Compound; System; Theory; Remark; Standard-state Gibbs free energy change (25 °C) [kJ mol⁻¹]
the aqueous conversion of [TiF2(OH)3(H2O)]⁻ (distorted octahedral, singlet) to [TiF2(OH)3]⁻ (trigonal bipyramidal, singlet); balanced by liquid water; ωB97M-V/SMD//B3LYP-D4 with no outer waters; not checked against measurements; -14.5
the aqueous conversion of [Co(HPO4)(H2O)5]⁺ (octahedral, singlet, ligand bound by 1 phosphoryl O, protonated at phosphoryl O) to [Co(H2PO4)(OH)(H2O)4]⁺ (octahedral, singlet, ligand bound by 1 phosphoryl O, protonated at phosphoryl O ×2); "balanced by liquid water; ligand, in any protonation state: phosphate"; r²SCAN-D4/SMD//B3LYP-D4 with no outer waters; not checked against measurements; -9.8